Compound	Space group	Method	Remark	Energy of mixing from GeSiO4 and SnSiO4 in the P21 structure [meV/atom]
SnGeSi2O8	P1	DFT (PBEsol)	doubtful: the cell and its end members may not have kept one structure	10.30